Crystal	Symmetry	Method	ΔHf [eV/atom]
B3ON2F	#62	r²SCAN+rVV10	-1.98
cesium telluride (Cs2Te2)	#55	r²SCAN+rVV10	-1.10
Y2ScSiC	#63	DFT-r2SCAN	-0.64
LiNi6In13	I-4m2	DFT-r2SCAN	-0.17